Sr<sub>2</sub>SbH (space group P4/mmm, No. 123), cell parameters taken from Sr<sub>2</sub>SbF / SevenNet-l3i5 (machine-learned potential) (remark: without LO-TO splitting) / maximum zone-center phonon frequency (no LO-TO splitting) 480 cm^-1
ditungsten carbide (W<sub>2</sub>C) (space group Pbcn, No. 60), uniaxial strain ε = +1.6% along [001] / DFT-r2SCAN (remark: without LO-TO splitting) / maximum zone-center phonon frequency (no LO-TO splitting) 723 cm^-1
Na<sub>6</sub>AsPO<sub>8</sub> (space group P23, No. 195) / SevenNet-0 (machine-learned potential) (remark: without LO-TO splitting) / maximum zone-center phonon frequency (no LO-TO splitting) 960 cm^-1
NaAgClBr (space group R3m, No. 160), (0001) in-plane biaxial strain of +2% / MACE-MPA-0 (machine-learned potential) (remark: without LO-TO splitting) / maximum zone-center phonon frequency (no LO-TO splitting) 146 cm^-1
Cs<sub>2</sub>CdSe<sub>2</sub>O<sub>6</sub> (space group R-3m, No. 166) / DFT (LDA) (remark: without LO-TO splitting) / maximum zone-center phonon frequency (no LO-TO splitting) 794 cm^-1
magnesium germanium nitride (MgGeN<sub>2</sub>) (space group R3m, No. 160) / PET-OMAD-S (machine-learned potential) (remark: without LO-TO splitting) / maximum zone-center phonon frequency (no LO-TO splitting) 811 cm^-1
LuPbAsI<sub>2</sub> (space group P-6m2, No. 187) / rVV10 (remark: without LO-TO splitting) / maximum zone-center phonon frequency (no LO-TO splitting) 231 cm^-1
Fe<sub>2</sub>Co<sub>3</sub>Ni<sub>3</sub> (space group P4mm, No. 99) / MACE-MPA-0 (machine-learned potential) (remark: without LO-TO splitting) / maximum zone-center phonon frequency (no LO-TO splitting) 247 cm^-1
NbMo (space group Cmmm, No. 65), (100) in-plane biaxial strain of +1.5% / DFT-PBEsol (remark: without LO-TO splitting) / maximum zone-center phonon frequency (no LO-TO splitting) 239 cm^-1
Pt<sub>3</sub>Bi<sub>2</sub> (space group P-3m1, No. 164) / PET-OMAD-S (machine-learned potential) (remark: without LO-TO splitting) / maximum zone-center phonon frequency (no LO-TO splitting) 154 cm^-1
Ga<sub>2</sub>AlAs<sub>3</sub> (space group Imm2, No. 44), +1.6% (001) biaxial strain, out-of-plane dimension fixed / GFN1-xTB (tight binding) (remark: without LO-TO splitting) / maximum zone-center phonon frequency (no LO-TO splitting) 306 cm^-1
ordered Ge<sub>0.5</sub>Si<sub>0.5</sub>O<sub>2</sub> (space group Cmmm, No. 65), [001]–[100] shear strain: +1.12% / MACE-MPA-0+D3(BJ) (machine-learned potential) (remark: without LO-TO splitting) / maximum zone-center phonon frequency (no LO-TO splitting) 879 cm^-1